First-principles data

When F6TaZr (Fm-3m, no. 225) (cell parameters taken from ZrVF6) is calculated with PBE, the calculated energy band gap is 0.00 eV.

We ran B3LYP on cubic AsGa and found that its calculated energy band gap is 1.46 eV. When it is measured, the band gap is 1.35 eV (direct).

We ran HSE06@PBE on PdPtSe4 (P21/c, no. 14) (+0.8% [001] uniaxial strain) and found that its calculated energy band gap is 0.67 eV.

We ran PBE0 on AgCl2Cu (P-4m2, no. 115) (under 4 GPa) and found that its calculated energy band gap is 2.74 eV.